Calculated properties

We ran HSE06 hybrid DFT on the (10-10) face of YAu4Zn3 (space group R-3m, #166) (5.1 Å thin film) and found that its mean density of states in a window of roughly ±0.2 eV centred on E_F is 0.405 states/eV per atom.

When the (0001) face of Ti3Nb2Al2 (space group R-3m, #166) (20.0 Å thin film) is calculated with GAM, the mean density of states in a window of roughly ±0.2 eV centred on E_F is 1.205 states/eV per atom.

When the (311) face of PtAg3 (space group Pm-3m, #221) (3.6 Å thin film) is calculated with optB88-vdW (remark: doubtful), the mean density of states in a window of roughly ±0.2 eV centred on E_F is 0.356 states/eV per atom.

When the (110) face of Sr3Mg2Al4 (space group C2/m, #12) (8.8 Å thin film) is calculated with r2SCAN meta-GGA, the mean density of states in a window of roughly ±0.2 eV centred on E_F is 0.533 states/eV per atom.

When TaFeTe2 (space group P3m1, #156) is calculated with rVV10, the mean density of states in a window of roughly ±0.2 eV centred on E_F is 0.513 states/eV per atom, the average electron speed at the Fermi level is 1.786 10⁵ m/s, the spin polarization near E_F is -63.16 %, the VRH shear modulus G is 17.73 GPa, the polycrystalline Young's modulus (Hill) is 47.36 GPa and the elastic stiffness constant C11 is 136.0 GPa.

When the (0001) face of Ti3W4 (space group R-3m, #166) (12.7 Å thin film) is calculated with r2SCAN meta-GGA, the mean density of states in a window of roughly ±0.2 eV centred on E_F is 0.798 states/eV per atom.

We ran r2SCAN meta-GGA on the (100) face of Nb2Se (space group C2/m, #12) (20.8 Å thin film) and found that its mean density of states in a window of roughly ±0.2 eV centred on E_F is 0.530 states/eV per atom.

When the (010) face of HfTi2Sb (space group Cmcm, #63) (10.0 Å thin film) is calculated with MS1, the mean density of states in a window of roughly ±0.2 eV centred on E_F is 1.012 states/eV per atom.